First-principles data

| formula | system | theory | remark | result |
|---|---|---|---|---|
| nitrogen ingress at the (0001) face of ruthenium | 1.7 N atoms/nm², from its most stable site up to 2.15 Å deep to that 2.15 to 4.3 Å deep | RPBE + harmonic transition-state theory on rescaled rev-vdW-DF2 geometries and vibrations | - | log₁₀[k(200 °C)/s⁻¹] -11.8; log₁₀[k(300 °C)/s⁻¹] -7.4; log₁₀[k(400 °C)/s⁻¹] -4.4 |
| β-Si3N4(0001) with 6.0 OH and 6.0 NH per nm², carrying the product of Ru(dmbd)(CO)3 → Ru(dmbd)(CO)2* + CO | reaction Ru(dmbd)(CO)2* + H2 → Ru(dmbd)(CO)2(H2) (which leaves the surface), 1.50 nm² cell | HSE06-D3(BJ)//r²SCAN+rVV10 | not checked against measurements; the slab has a lower form | ΔE_rxn (separated reactants → adsorbed products) -0.31 eV; ΔE_r for non-interacting reactants going to non-interacting products 0.28 eV; by-product desorption energy 0.60 eV |
| amorphous In-Ga-Zn oxide (In:Ga:Zn = 1:3:2) | O atom (bonded to 2 In, 1 Ga and 1 Zn; to 1 In, 1 Ga and 1 Zn without the defect; 3.89 Å from the defect) at interstitial H (charge -1; as H on metal; nearest metals Zn at 1.7 Å, In at 1.8 Å, Ga at 2.8 Å, In at 3.2 Å and Zn at 3.2 Å) | HSE06 on r²SCAN geometries | such values missed their lab check; a learned potential made the glass; the structure isn't a minimum in HSE06; usually not the lowest form at this charge | ¹⁷O quadrupolar coupling constant C_Q 3.45 MHz |
| propene adsorbed on α-cristobalite SiO2(101) with 4.9 single silanols per nm² | coverage 0.61 per nm², intact | r²SCAN+rVV10 | this method missed its lab check | binding energy to the surface (negative if bound) -0.45 eV |
| CrB-type TaB | (001) top surface, current along [100], single crystal with fully diffuse surfaces | r²SCAN + a Boltzmann size-effect model | not checked against measurements; its bulk resistivity comes from a calculation that missed its lab check | electrical resistivity at T = 295 K for a square cross-section interconnect line with 5 nm width 59.9 micro-ohm cm; electrical resistivity at T = 295 K for a square cross-section interconnect line with 10 nm width 35.6 micro-ohm cm; electrical resistivity at T = 295 K for a square cross-section interconnect line with 20 nm width 23.3 micro-ohm cm |
| reaction of adsorbed Al(CH3CH(CH2)CH3) with adsorbed H to form adsorbed Al and adsorbed CH3CH(CH3)CH3 on the Al/Co-terminated CoAl(110) surface | - | optB88-vdW//rev-vdW-DF2 | the same calculation in rev-vdW-DF2 missed its lab check | barrier height from the separately adsorbed reactants 1.92 eV |
| post-reaction complex of the abstraction Nb(CH3)3Cl2 + SiH3 → Nb(CH3)3Cl + SiH3Cl in the gas phase | doublet | ωB97M-V//ωB97X-D3(BJ) | not checked against measurements | enthalpy minus the summed enthalpies of the isolated reactants, all at 298 K -70.9 kJ mol⁻¹ |
| α-Al2O3(0001) (initially bare) at a coverage of 7.3 HBr/nm² | 1.37 nm² cell | r²SCAN+rVV10 | a rebuilt layer, which a real surface needn't reach | VBM of the upper half of the slab vs. vacuum -7.59 eV; CBM of the slab's upper half vs. vacuum -2.71 eV |